Computed values

formula; case; functional; remark; result
Pd at the coincidence interface of Ru(0001) with N-terminated TiN(111); one solute atom per 1.01 nm², matched at 16:13 surface cells, rotated by 13.9°, TiN strained by 0.3% and 0.3%; r2SCAN; "not checked against measurements; an idealized interface, with no sites tried inside the TiN"; free-surface segregation energy from a substitutional site in bulk Ru (negative if bound) (solute on the TiN fracture surface) 0.49 eV
Sn at the Ru(0001)/bilayer graphene coincidence interface; one solute atom per 0.82 nm², matched at 13:16 surface cells, rotated by 13.9°, graphene strained by -1% and -1%; r2SCAN+rVV10; "not checked against measurements; an idealized interface, with no sites tried inside the graphene"; free-surface segregation energy from a substitutional site in bulk Ru (negative if bound) (solute on the graphene fracture surface) 2.27 eV
Ni at the Σ13 (31-40) symmetric tilt grain boundary about [0001] in hcp Ru; one solute atom per 0.83 nm²; r2SCAN; "not checked against measurements; the host has moments that may be an artifact"; free-surface segregation energy from a substitutional site in bulk Ru (negative if bound) (solute at its most stable site on either fracture surface) -0.93 eV
Zr segregated to the coincidence interface between Ru(0001) and Ta-terminated TaN(0001) in the WC structure; one solute atom per 1.01 nm², matched at 16:13 surface cells, rotated by 13.9°, TaN strained by 2.2% and 2.2%; r2SCAN; "not checked against measurements; an idealized interface, with no sites tried inside the TaN; the host has moments that may be an artifact; the conductor would break within itself first"; free-surface segregation energy from a substitutional site in bulk Ru (negative if bound) (solute on the Ru fracture surface) -1.59 eV